Calculated properties

A Si_Hf-C_O pair in baddeleyite-type hafnia (O site with 3 Hf ligands, mean bond length 2.08 Å, net spin moment 1 μB when the charge is +3 and 0 μB when it is +2) was studied in DD-r2SCAN (remark: it has rearranged away from the named sites), where its (3+/2+) defect level above the top of the valence band equals 3.18 eV and its (3+/2+) defect level below the bottom of the conduction band equals 3.40 eV.
an isolated slab with 6 metal-atom layers built from bulk P42/nmc ZrO₂ in the (101) orientation (indexing cell 3.6 × 3.6 × 5.2 Å, 1×2 surface supercell, bare faces, 2 Al-for-Zr and 1 O vacancy per 91 Å² cell, centrally placed dopants) was studied in r2SCAN+rVV10 (remark: not checked against measurements), where its solution energy E_sol with respect to α-alumina and monoclinic ZrO₂ equals 1.060 eV per Al and its vacuum-level step change abs(ΔE_vac(doped) − ΔE_vac(undoped)) equals 0.26 eV.
Within DFT-PBEsol, the Σ35 (513)[11-2] symmetric tilt grain boundary in fcc Cu (loading along the GB normal at 0 K, no Poisson relaxation, 40-site bicrystal cell, narrowest dimension 4.4 Å, GB separation 12 Å, cutoff 450 eV, strain from clean bicrystal length L0, σ > 0 in tension) (remark: not fully relaxed) is found to have an axial stress at an applied strain of 23.25% of 13.3 GPa, an axial stress at an applied strain of 24% of 13.7 GPa and an axial stress at an applied strain of 27% of 13.4 GPa.
Os on Mo's site in Mo3Al [Pm-3n] (rich limits set by the pure elements or spontaneous vacancies, ignoring other compounds) was studied in optB86b-vdW on r2SCAN geometries (remark: not checked against measurements), where its dissolution energy of Os from bulk Os (Mo-rich) equals 0.26 eV and its dissolution energy of Os from bulk Os (Al-rich) equals -0.04 eV.
CCHC adsorbed on Ir(111) precovered with 5.8 O per nm² (1.03 nm² cell) was studied in r2SCAN+rVV10//rev-vdW-DF2 (remark: the same calculation in rev-vdW-DF2 missed its lab check on clean surfaces), where its E_f (vs. CH₄(g), H₂(g)) equals 4.73 eV and its E_ads − E_ads(clean surface), positive if weaker equals 0.66 eV.
the reaction Rh(Me-amd)(CO)2* → Rh(Me-amd)(CO)* + CO* on Rh(111) precovered with 23.5 B per nm² (1.57 nm² cell, Me-amd: N,N'-dimethylacetamidinate) was studied in rev-vdW-DF2 (remark: this method missed its lab check on clean surfaces' barriers; the surface itself rearranges; an adsorbed state may be short-lived; the layer has a lower arrangement that the search missed; the search may have missed a lower arrangement of the layer), where its activation barrier relative to the adsorbed reactant equals 1.34 eV.
interstitial C near the interface between nitrided SiO₂ and the polar faces of 4H-SiC (0.6 Å into the amorphous SiO2 from interface 2, the C face, (000-1), of 4H-SiC against nitrided SiO2, bonded to 1 N + 1 O + 1 Si at charge +2, bonded to 1 N + 1 O + 2 Si at charge -2, Fermi level at the VBM of 4H-SiC, against graphite) was studied in DFT-HSE06 (remark: one site in one model; includes a wider rearrangement of the stack; not checked against measurements), where its defect formation energy in charge state 0 equals 2.58 eV, its defect formation energy in charge state -1 equals 5.55 eV and its defect formation energy in charge state -2 equals 9.13 eV.
CH₂NH₂* → CHNH₂* + H* on Pt(111) was studied in RPBE//rev-vdW-DF2 (remark: not checked against measurements), where its energy change of the surface reaction, each species adsorbed on its own equals 0.18 eV.